We ran r2SCAN+rVV10//rev-vdW-DF2 on the reaction 1/3 Al(CH3)3(g) + CoCl2(g) → Co(s) + 1/3 AlCl3(g) + CH3Cl(g) (remark: this method missed its lab check, putting depositions too far uphill) and found that its electronic reaction energy is -1.73 eV, its reaction free energy with each gas at 1 bar (200 °C) is -1.43 eV, its reaction free energy with each gas at 1 bar (300 °C) is -1.37 eV and its reaction free energy with each gas at 1 bar (400 °C) is -1.31 eV.